Formula & Space group & Case & Theory & Rate at which polar phonons scatter electrons in the pure crystal at 600 K [per ps] & Electrons' deformation potential [eV] & Electronic permittivity, as AMSET was given it \\
\hline
Ga4SnSb2Te & I-42m & temperature: 600, carriers: electrons, doping: 19 & r2SCAN & 7.5 & 8.1 & 15.6 \\